{"formula": "elementary step SiF2CH3* + * → SiFCH3* + F* on Mo5Si3(110) with Si termination", "xc": "harmonic transition-state theory on rev-vdW-DF2", "remark": "this method missed its lab check on barriers", "log10 of the rate constant of the forward reaction in s⁻¹ at 200 °C": 7.7, "log10 of the rate constant of the forward reaction in s⁻¹ at 300 °C": 8.6, "log10 of the rate constant of the forward reaction in s⁻¹ at 400 °C": 9.2, "log10 of the reverse rate constant in s⁻¹ at 300 °C, per site at unit coverages": 9.1}
{"formula": "decomposition of adsorbed Rh(cyclo[CCHCHCHCH])(CO)2 to adsorbed Rh(CO)2 and adsorbed cyclo[CCHCHCHCH] on the Al/Rh termination of RhAl(110)", "xc": "harmonic transition-state theory on rev-vdW-DF2", "remark": "this method missed its lab check on barriers; an adsorbate's ring lies on the surface, and has nearly left its metal; the barrier may be too low, as DFT didn't follow the whole path", "log10 of the rate constant of the forward reaction in s⁻¹ at 200 °C": 0.6, "log10 of the rate constant of the forward reaction in s⁻¹ at 300 °C": 2.9, "log10 of the rate constant of the forward reaction in s⁻¹ at 400 °C": 4.6}
{"formula": "SiCl4* → SiCl3* + Cl* over Si-terminated CoSi2(111) in the presence of 1.8 PF3 per nm²", "case": "lateral cell area: 1.12 nm²", "xc": "harmonic transition-state theory on optB88-vdW//rev-vdW-DF2", "remark": "the same calculation in rev-vdW-DF2 missed its lab check on clean surfaces' barriers; may be too fast, as any rise to the separated fragments isn't counted", "log10 of the rate constant of the forward reaction in s⁻¹ at 200 °C": -1.5, "log10 of the rate constant of the forward reaction in s⁻¹ at 300 °C": 1.0, "log10 of the rate constant of the forward reaction in s⁻¹ at 400 °C": 2.7, "common logarithm of the reaction probability per surface collision from the gas phase at 300 °C, layer blocking not included": -9.4}
{"formula": "NH3* + I* -> NH2* + HI* on Mo (111)", "xc": "harmonic transition-state theory on rev-vdW-DF2", "remark": "this method missed its lab check on barriers; the barrier may be too low, as DFT didn't follow the whole path; the saddle is mainly another motion than the bond's breaking", "200 °C forward rate constant per site at unit coverages, log10(k/s⁻¹)": -9.8, "300 °C forward rate constant per site at unit coverages, log10(k/s⁻¹)": -5.8, "400 °C forward rate constant per site at unit coverages, log10(k/s⁻¹)": -2.9, "log10 of the reverse rate constant in s⁻¹ at 300 °C, per site at unit coverages": 8.7}